near-interfacial V_O defect containing 2 added H atoms, a-SiO2 on a-InGaZnO4, a-InGaZnO4 side of interface 1, d = 0.8 Å
functional: TASK
remark: one site in one model; the passivant doesn't stay bonded at the defect; includes a wider rearrangement of the stack; an unsure charge correction; its depth differs with its charge; the same calculation in HSE06 missed its lab check
(+4/+2) charge transition level above the VBM of amorphous InGaZnO4: 1.58 eV

O vacancy with added S near the amorphous Al2O3/amorphous InGaZnO4 interface, a-InGaZnO4 side of interface 2, d = 0.7 Å
functional: HISS
remark: one site in one model; a metastable level in HSE06; the glass itself may hold the carrier; a nearby site is lower; a lower state of another sort isn't counted; includes a wider rearrangement of the stack; the same calculation in HSE06 missed its lab check
(+2/+1) charge transition level above the VBM of amorphous InGaZnO4: 2.72 eV